compound & case & method & remark & result \\
\hline
H/Si(110) at a coverage of one H on every top-layer Si atom & etch step (*Si)(*SiH)2SiF + HF(g) + H2O(g) → (*Si)(*SiH)SiF2 + *SiH2 + H2O(g) (HF breaking the Si-Si chain bond, with H2O as the proton's relay), periodic slab with a lateral area of 1.25 nm² & HSE06-D3(BJ)//r2SCAN+rVV10 with a ωB97M-V cluster correction & r2SCAN+rVV10 missed its lab check on barriers; a lower path may exist & activation energy from the adsorbed state 2.13 eV; barrier height relative to the separated reactants 1.37 eV; reverse barrier from the adsorbed products 1.99 eV \\
α-cristobalite SiO$_{2}$(101) surface with 4.9 single silanol groups/nm² & reaction Zn-O-H* + ZnEt2 → Zn-O-ZnEt* + C2H6 (next cycle's ligand exchange; following O-H* + ZnMe2 → O-ZnMe* + CH4 and then O-ZnMe* + H2O → O-Zn(OH)* + CH4; the grafted Zn is bonded to one O and one OH of the surface), periodic cell with a 1.63 nm² cross section & HSE06-D3(BJ)//r2SCAN+rVV10 with a ωB97M-V cluster correction & r2SCAN+rVV10 missed its lab check on barriers; a barrierless path may exist; the reference surface relaxed to a lower form & activation energy from the adsorbed state 1.31 eV; E$_{TS}$ relative to the separated reactants 0.62 eV; reverse barrier from the adsorbed products 1.72 eV; overall barrier for reaction and desorption, taken as the largest uphill energy difference from any earlier to any later state 1.31 eV \\